Computed values

crystal, symmetry, theory, states at the Fermi level [per eV per atom]
Y4PdAg2Ga, "R-3m, no. 166", r²SCAN, 0.63
CoNbS2, P21/c, r²SCAN, 0.20